Calculated properties

r2SCAN meta-GGA gives RaRuPdSb2 in P4/nmm a net spin moment of 0.00 μ_B/atom.
DFT (PBEsol) predicts that Na2C2O5 in P21 has a net spin moment of 0.00 μ_B/atom.
DFT (PBE) predicts that Mg2Rh in I4/mmm has a net spin moment of 0.00 μ_B/atom.
HSE06 hybrid DFT predicts that RaCO3 in P63mc has a net spin moment of 0.00 μ_B/atom.
HSE06 hybrid DFT gives Li2SiH6 in P-31m a net spin moment of 0.00 μ_B/atom.
r2SCAN meta-GGA predicts that Cs2BiNbO6 in C2/m has a net spin moment of 0.00 μ_B/atom.
r2SCAN+D4 gives NH3S2O2 in Cm a net spin moment of 0.00 μ_B/atom.
r2SCAN meta-GGA gives RbLiF2 in P4/nmm a net spin moment of 0.00 μ_B/atom.